Simulation summary

1. tetragonal CaAl₄ in #139, Al-rich by 0.2 at.%: PBEsol + dilute-defect thermodynamics (remark: the same calculation in r2SCAN missed its lab check on diffusion in compounds; a lower path may exist) effective activation energy for Ca-vacancy-mediated diffusion in the basal plane at 300 °C (formation + migration) 3.00 eV, apparent basal-plane diffusion activation energy at 300 °C, Al antisite–vacancy complex mechanism, formation plus migration 2.01 eV, Q_eff for basal-plane diffusion via divacancies at 300 °C, E_f + E_m 2.70 eV, E_a,eff(Ca_i, basal, 300 °C), formation + migration 5.21 eV